Computed values

Cu2ZnSiSe2S2 (C2, no. 5) by the Bethe-Salpeter equation for an X-ray absorption spectrum (on r2SCAN's bands) -> BSE absorption cross-section at the first S K-edge peak 0.21 Mb
Cu2In2SeS3 (C2, no. 5) by the Bethe-Salpeter equation for an X-ray absorption spectrum (on r2SCAN's bands) (remark: at one of S's 2 sites) -> BSE absorption cross-section at the first S K-edge peak 0.27 Mb